Compound  Functional  Remark  Result
InGaSb (18.75% In)/Al<sub>0.6875</sub>Ga<sub>0.3125</sub>As<sub>0.4375</sub>Sb<sub>0.5625</sub> heterojunction, pseudomorphic on InP<sub>0.75</sub>Sb<sub>0.25</sub>(001)  HSE06 with spin–orbit coupling  -  electron barrier from the first layer into the second 0.246 eV; hole barrier from the first layer into the second 0.611 eV; calculated first layer's gap 0.464 eV; calculated second layer's gap 1.32 eV
GaAs0.5625Sb0.4375/In0.625Al0.25Ga0.125As on InP(001)  HSE06 with spin–orbit coupling  -  electron barrier from the first layer into the second -0.240 eV; hole barrier from the first layer into the second 0.473 eV; calculated first layer's gap 0.690 eV; calculated second layer's gap 0.924 eV
Ge/SiGe (18.75% Ge) heterojunction, pseudomorphic on Ge(001)  HSE06 with spin–orbit coupling  -  electron barrier from the first layer into the second -0.629 eV; hole barrier from the first layer into the second 0.426 eV; calculated first layer's gap 0.716 eV; calculated second layer's gap 0.513 eV
GaAs/InGaP (68.75% In) heterojunction, pseudomorphic on AlAs(001)  HSE06 with spin–orbit coupling  -  electron barrier from the first layer into the second 0.00305 eV; hole barrier from the first layer into the second 0.391 eV; calculated first layer's gap 1.27 eV; calculated second layer's gap 1.66 eV
InAlSb (6.25% In)/AlGaSb (43.75% Al) heterojunction, pseudomorphic on GaSb(001)  HSE06 with spin–orbit coupling  -  electron barrier from the first layer into the second -0.0825 eV; hole barrier from the first layer into the second -0.200 eV; calculated first layer's gap 1.40 eV; calculated second layer's gap 1.12 eV
In<sub>0.0625</sub>Al<sub>0.25</sub>Ga<sub>0.6875</sub>N/GaN heterojunction, pseudomorphic on GaN(10−10)  HSE06 with spin–orbit coupling  -  electron barrier from the first layer into the second -0.0925 eV; calculated first layer's gap 3.46 eV; calculated second layer's gap 3.22 eV
Ge/Si0.03125Ge0.96875 on Si0.75Ge0.25(001)  HSE06 with spin–orbit coupling  -  electron barrier from the first layer into the second -0.0162 eV; hole barrier from the first layer into the second 0.0361 eV; calculated first layer's gap 0.583 eV; calculated second layer's gap 0.603 eV
InAs/CdSe heterojunction, pseudomorphic on InAs(110)  HSE06 with spin–orbit coupling  this method failed a lab check: barrier for electrons  electron barrier from the first layer into the second 0.282 eV